Computed values

crystal & space group & case & theory & result \\
\hline
VMoO5 & Cm & N substituting for O (next to 1 Mo), 1 in 20 & DFT-PBEsol & N(E) within ~0.4 eV of E$_F$ 0.220 states/eV per atom \\
ScCoCuIn & F-43m & (110) surface, 8.8 Å film & DFT (r2SCAN) & magnetic moment per atom 0.26 μB per atom \\